Computed values

| Compound | System | Theory | Remark | Result |
|---|---|---|---|---|
| reaction in which H2O2 in water oxidizes the germanium–silicon bond of the SiGe model cluster GeHF2-SiH3 | 3 additional explicit water molecules, 1 M etchant, stepwise oxidation | LC-ωPBE-D3(BJ)/SMD//B3LYP-D4 | this method missed its lab check; ωB97M-V's barriers for Ge and SiGe are far above those from measured etch rates | Gibbs energy barrier at 25 °C (largest rise from the reactants or any minimum reached first) 126.2 kJ/mol; log10 of the Eyring rate per bond in s⁻¹ (25 °C, 1 mol/L of etchant) -9.3 |
| wurtzite ZnO | nearest-neighbor V_Zn–Ga_Zn pair, charge -1, atom: Ga with 4 O at 1.81 to 1.89 Å, part of the defect | r2SCAN ΔSCF | such values missed their lab check, which had only other elements | core-level Ga 2p binding-energy shift (relative to Ga on Zn's site at charge +1) -0.99 eV; initial-state part of the Ga 2p shift (relative to Ga on Zn's site at charge +1) -1.01 eV; final-state (screening) part of the Ga 2p shift (relative to Ga on Zn's site at charge +1) 0.02 eV |
| amorphous InGaZnO4 of low density (4.75 g/cm³) | O atom (of a hydroxyl; neighbours Zn at 1.96 Å (which has 4 O), Zn at 2.02 Å (4 O), In at 2.52 Å (5 O); H at 0.963 Å; 0.96 Å from the defect) at interstitial H (charge +1; as a hydroxyl; nearest metals Zn at 2.6 Å, Zn at 2.6 Å and In at 3.1 Å) | HSE06 on r2SCAN geometries | such values missed their lab check; a learned potential made the glass | quadrupole coupling C_Q of ¹⁷O -6.64 MHz; field-gradient asymmetry η 0.55 |
| SiH2(NEt2)2 adsorbed on bare α-quartz SiO2(0001), closed by siloxane bridges | adsorbed as the whole molecule, 0.70 per square nanometre | ωB97M-V//r2SCAN+rVV10 | not checked against measurements | adsorption energy (negative if bound) -0.66 eV |
| bare NiAl(110) | Cl atom (bonded to Zr, and to Al of the surface; one of 4 alike) of intact adsorbed ZrCl4, coverage 1.08 per nm² | PBEsol ΔSCF on r2SCAN+rVV10 geometries | not checked against measurements | core-level Cl 2p3/2 binding-energy shift (relative to Cl bonded to Zr in gaseous ZrCl4, after adding the adsorbate-free surface's work function) -2.41 eV |
| m-HfO2(-111) fluorinated to 18.3 F atoms/nm² | one impact of a neutral 35 eV Ar atom, incident along the normal, aimed at a point 0.1 Å from the middle of the widest gap between the top atoms, on a line that passes 1.73 Å from F 1.0 Å above the top and 1.85 Å from F 0.3 Å above the top, slab at 0 K, depths below the host's highest atom, negative above it | r2SCAN molecular dynamics | one trajectory, not a mean | kinetic energy of the projectile (at 32.2 fs) 11.47 eV; kinetic energy of the projectile (at 40.4 fs) 12.55 eV; kinetic energy of the projectile (at 49.1 fs) 10.87 eV; kinetic energy of the projectile (at 58 fs) 11.00 eV; kinetic energy of the projectile (at 67 fs) 10.98 eV; kinetic energy of the projectile (at 75.9 fs) 10.94 eV |
| bare C54-TiSi2(001) | reaction [C2H3O2]* + Hf(NMe2)4 → NMe2* + [C2H3O2]Hf(NMe2)3* (Hf(NMe2)4 = tetrakis(dimethylamido)hafnium) at a full inhibitor layer of acetic acid (bound by AcOH → C2H3O2* + H*; 3.2 per nm²), less one molecule per cell,, 1.57 nm² cell | rev-vdW-DF2//r2SCAN+rVV10 | not checked against measurements; an unconfirmed saddle; the slab has a lower form | transition-state energy (relative to the separated reactants) -0.09 eV; activation barrier (from the adsorbed state) 1.40 eV |
| elementary step SiBr2N(CH3)2* + * → N(CH3)2* + SiBr2* on Si-terminated NbSi2(10-12) | - | harmonic transition-state theory on RPBE//rev-vdW-DF2 | - | log10 of the forward rate constant in s⁻¹ (200 °C) 9.0; log10 of the forward rate constant in s⁻¹ (300 °C) 9.8; log10 of the forward rate constant in s⁻¹ (400 °C) 10.3; log10 of the backward rate constant in s⁻¹ (300 °C, per site at unit coverages) 10.6 |